DFT results

compound & space group & method & index of refraction (n) & birefringence Δn & measured \\
\hline
Nd$_2$MgTi$_4$O$_{12}$ & Pm & r2SCAN, of the electrons alone, at long wavelengths & 2.274 & 0.117 & - \\
orthorhombic calcium metagermanate perovskite & - & r2SCAN, of the electrons alone, at long wavelengths & 2.019 & 0.008 & - \\
xenotime yttrium(III) phosphate & I4$_1$/amd & r2SCAN, of the electrons alone, at long wavelengths & 1.765 & 0.101 & refractive index = 1.72, size of the birefringence = 0.096 (xenotime) \\